Computed values

compound; system; functional; remark; result
zinc-blende GeSi; W_Si; HSE06; -; "nearest-neighbour distance d_NN of W (neighbour: Ge), charge 0 2.47 angstrom; tungsten displacement from the lattice site in the 0 charge state 0.11 angstrom; nearest-neighbour distance d_NN of W (neighbour: Ge), charge -1 2.44 angstrom; tungsten displacement from the lattice site in the -1 charge state 0.01 angstrom"
reaction Al(CH3)(Cp)* → Al(Cp)* + CH3* on Al-terminated Al3Ta(110); -; r2SCAN+rVV10//rev-vdW-DF2; this method puts whole depositions too far uphill; energy change of the surface reaction, each species adsorbed on its own 0.35 eV